First-principles data

PET-OMat-S (machine-learned potential) gives AgAuSn [F-43m, cubic] a wavenumber of the lowest-lying optical phonon at the Brillouin zone centre (negative if imaginary) of 93.02 cm⁻¹.
DFT (PBEsol) predicts that NiCo6Pt [P-6m2, hexagonal] has a wavenumber of the lowest-lying optical phonon at the Brillouin zone centre (negative if imaginary) of 108.7 cm⁻¹.
PET-MAD-S 1.6 (machine-learned potential) predicts that Ba3Ca3CdAu4 [Cm] has a wavenumber of the lowest-lying optical phonon at the Brillouin zone centre (negative if imaginary) of 38.54 cm⁻¹.
rev-vdW-DF2 gives ordered ReS0.5Se1.5 [P3m1, trigonal] (remark: doubtful: it relaxed to a cell whose proportions differ from the given one's by over 8%) a wavenumber of the lowest-lying optical phonon at the Brillouin zone centre (negative if imaginary) of 22.20 cm⁻¹.
MACE-MPA-0 (machine-learned potential) predicts that BeAu2SiTe4 [I-42m, tetragonal] has a wavenumber of the lowest-lying optical phonon at the Brillouin zone centre (negative if imaginary) of 35.89 cm⁻¹.
DFT (PBEsol) gives Co5Pt6 [Immm, orthorhombic] a wavenumber of the lowest-lying optical phonon at the Brillouin zone centre (negative if imaginary) of 64.81 cm⁻¹.
PET-OMAD-S (machine-learned potential) predicts that Cd6SSe2Te3 [Pmm2, orthorhombic] has a wavenumber of the lowest-lying optical phonon at the Brillouin zone centre (negative if imaginary) of 26.01 cm⁻¹.
DFT (PBEsol) gives Sn7Te [Fm-3m, cubic] a wavenumber of the lowest-lying optical phonon at the Brillouin zone centre (negative if imaginary) of 14.27 cm⁻¹.
SevenNet-0 (machine-learned potential) predicts that ordered CsZnSb0.5P0.5 [P-6m2, hexagonal] has a wavenumber of the lowest-lying optical phonon at the Brillouin zone centre (negative if imaginary) of 28.00 cm⁻¹.
DFT (PBEsol) predicts that LuCu6O8 [Fm-3m, cubic] has a wavenumber of the lowest-lying optical phonon at the Brillouin zone centre (negative if imaginary) of 102.1 cm⁻¹.
PET-OMat-S (machine-learned potential) predicts that Sc4C3P [R-3m, rhombohedral] has a wavenumber of the lowest-lying optical phonon at the Brillouin zone centre (negative if imaginary) of 115.4 cm⁻¹.
MACE-MPA-0 (machine-learned potential) predicts that Ta2MnFeIr2Al2 [P-4m2] has a wavenumber of the lowest-lying optical phonon at the Brillouin zone centre (negative if imaginary) of 85.97 cm⁻¹.
DFT (r2SCAN) predicts that TiRuNi2Ge2 [P4mm, tetragonal] has a wavenumber of the lowest-lying optical phonon at the Brillouin zone centre (negative if imaginary) of 68.01 cm⁻¹.
DFT (PBEsol) gives MnNi4 [I4/m, tetragonal] a wavenumber of the lowest-lying optical phonon at the Brillouin zone centre (negative if imaginary) of 187.2 cm⁻¹.
hybrid DFT (HSE06) gives KInSe2 [R-3m, rhombohedral] a wavenumber of the lowest-lying optical phonon at the Brillouin zone centre (negative if imaginary) of 88.32 cm⁻¹.
PET-MAD-S 1.6+D3(BJ) (machine-learned potential) gives CdHg2ZnTe4 [P-4m2] a wavenumber of the lowest-lying optical phonon at the Brillouin zone centre (negative if imaginary) of 21.06 cm⁻¹.
PET-OMat-S (machine-learned potential) gives In4NAsBi2 [P3m1, trigonal] a wavenumber of the lowest-lying optical phonon at the Brillouin zone centre (negative if imaginary) of 15.43 cm⁻¹.
PET-OMat-S (machine-learned potential) gives Ti3Co4Ag [R-3m, rhombohedral] a wavenumber of the lowest-lying optical phonon at the Brillouin zone centre (negative if imaginary) of 112.6 cm⁻¹.
MACE-MPA-0 (machine-learned potential) predicts that Co3Ni5 [P4/mmm, tetragonal] has a wavenumber of the lowest-lying optical phonon at the Brillouin zone centre (negative if imaginary) of 86.91 cm⁻¹.
DFT (PBEsol) gives Hf2OsIn [P4/mmm] a wavenumber of the lowest-lying optical phonon at the Brillouin zone centre (negative if imaginary) of 67.63 cm⁻¹.
MACE-MPA-0 (machine-learned potential) gives LaRuGe2 [P21/m] a wavenumber of the lowest-lying optical phonon at the Brillouin zone centre (negative if imaginary) of 57.03 cm⁻¹.
MACE-MPA-0 (machine-learned potential) predicts that Ga2Al4Sb3As3 [P3m1, trigonal] has a wavenumber of the lowest-lying optical phonon at the Brillouin zone centre (negative if imaginary) of 31.28 cm⁻¹.
MACE-MPA-0 (machine-learned potential) predicts that La2Fe3ZnSb4 [P-4m2, tetragonal] has a wavenumber of the lowest-lying optical phonon at the Brillouin zone centre (negative if imaginary) of -36.69 cm⁻¹.
PET-OMat-S (machine-learned potential) predicts that H4CoNBr3 [P63] has a wavenumber of the lowest-lying optical phonon at the Brillouin zone centre (negative if imaginary) of 12.56 cm⁻¹.
PET-OMat-S (machine-learned potential) predicts that Cr2HfZr2S8 [C2/m, monoclinic] has a wavenumber of the lowest-lying optical phonon at the Brillouin zone centre (negative if imaginary) of 91.68 cm⁻¹.
EAM (force field) predicts that Mg2NiAg [Fm-3m] has a wavenumber of the lowest-lying optical phonon at the Brillouin zone centre (negative if imaginary) of 117.6 cm⁻¹.
DFT (PBEsol) gives Be2Zn3S4Te [R3m, rhombohedral] a wavenumber of the lowest-lying optical phonon at the Brillouin zone centre (negative if imaginary) of 49.35 cm⁻¹, a threshold energy for strong absorption (10 per micrometer) of 3.637 eV, a reflectance R at λ = 589 nm of 22.22 %, a refractive index at 589 nm of 2.783, an imaginary part of the refractive index at 589 nm of 0.013 and a refractive index at 193 nm of 2.452.
SevenNet-0 (machine-learned potential) predicts that Mn2FeCoN4 [I-4, tetragonal] has a wavenumber of the lowest-lying optical phonon at the Brillouin zone centre (negative if imaginary) of 53.49 cm⁻¹.
DFT (LDA) predicts that Au2AgSb [P4/mmm, tetragonal] has a wavenumber of the lowest-lying optical phonon at the Brillouin zone centre (negative if imaginary) of 78.45 cm⁻¹.
MACE-MPA-0 (machine-learned potential) gives SrScAlSe4 [P4/nbm, tetragonal] a wavenumber of the lowest-lying optical phonon at the Brillouin zone centre (negative if imaginary) of 43.86 cm⁻¹.
PET-OMAD-S (machine-learned potential) predicts that Sr2MgSe3 [P-3m1, trigonal] has a wavenumber of the lowest-lying optical phonon at the Brillouin zone centre (negative if imaginary) of 76.90 cm⁻¹.
PET-OMat-S (machine-learned potential) gives Mg2Pt2Si3 [C2/m, monoclinic] a wavenumber of the lowest-lying optical phonon at the Brillouin zone centre (negative if imaginary) of 73.77 cm⁻¹.